Computed values

YCu6O8 in Fm-3m | r²SCAN | largest atom-resolved magnetic moment 0.54 μ_B | saturation magnetic polarisation J_s 0.06 T | absolute spin polarisation at the Fermi level 1 % | min(E_non-FM) − E_FM -48 meV per magnetic atom